PtLi$_2$Br$_6$ (P-31m) / HSE12s / calculated smallest direct gap: 3.052 eV / hole mass (harmonic mean over directions): 1.969 m_e